Formula & Space group & System & Functional & Remark & Result \\
\hline
ordered Ge$_{0.5}$Si$_{0.5}$O$_2$ & I4$_1$md & - & DFT (PBE) & doubtful: it includes the strain energy of another functional's geometry & enthalpy of formation -2.1 eV/atom \\
FeB-type ZrSi & - & neutral V$_{Si}$, 32-atom supercell & DFT (PBEsol) & - & density of states within about 0.4 eV of the Fermi energy 0.451 states/eV per atom \\
Cu3Al4 & C2/m & (100) surface, 8.8 Å film & PET-MAD-S 1.6 (machine-learned potential) & - & specific surface energy 1.1 J/m^2 \\
MoGeSi & I4mm & Ga$_{Ge}$, substitution level 1/9 & DFT (PBEsol) & - & unit cell dimension a 3.241 Å; cell parameter along the c axis 8.046 Å; mean dopant–neighbour distance over the 10 closest atoms 2.672 Å; relative change in volume per atom 0.104 % \\
RbLuOS & R3m & - & MACE-MPA-0 (machine-learned potential) & - & lowest Γ-point phonon frequency excluding acoustic modes (imaginary reported as negative) 61.23 cm-1 \\
MgPbSSe (11-20) surface & R3m & 8.1 Å thick & revPBE & - & E$_{vac}$ − E$_{VBM}$ 5.1 eV \\
ZrTi3O8 & C222 & neutral O vacancy (site 1 of 3), 36-atom cell & DFT-LDA & doubtful & net μ$_{spin}$ per cell 0.279 Bohr magnetons; maximum local spin moment 0.109 Bohr magnetons \\
MgSiN2 & P3m1 & C substituting for N (3-fold site), 1 in 18 & DFT (PBEsol) & doubtful: the moment doesn't fit the electron count, so bands are partly filled on this k-mesh & net μ$_{spin}$ per cell 0.778 Bohr magnetons; maximum local spin moment 0.072 Bohr magnetons \\